First-principles data

- orthorhombic Y2CuAgSn in Amm2, at a pressure of 6 GPa: DFT-HSE06 density of states within about 0.2 eV of the Fermi energy 0.531 states/eV per atom
- cubic MnIr3 in Pm-3m: DFT-HSE06 density of states within about 0.2 eV of the Fermi energy 0.740 states/eV per atom, electron spin polarization in an energy window around EF 40.34 %, maximum local spin moment 4.055 μ_B